Computed values

- triclinic C22H32MnN12O10 in P-1, #2: r2SCAN+rVV10 calculated band gap 1.38 eV
- orthorhombic ZrTa2C2 in Immm, #71: DFT (r2SCAN) reflectance (450 nm) 48 %, reflectance (550 nm) 46 %, reflectance (633 nm) 46 %, reflectance (650 nm) 46 %
- orthorhombic Rh4PdB2 in Ima2, #46: DFT (r2SCAN) field gradient Vzz (Pd) 1.78 ×10²¹ V/m², field gradient's asymmetry (Pd) 0.77, quadrupole coupling size (Pd) 28.4 MHz, highest NQR line (Pd) 7.80 MHz
- triclinic MnFe3Sb2(PO4)6 in P1, #1: r2SCAN+U shear modulus 31.2 GPa, Young's modulus 78.0 GPa, Poisson ratio 0.25, density 3.64 g/cm³, hydrostatic bulk modulus 48.8 GPa, universal anisotropy index 1.2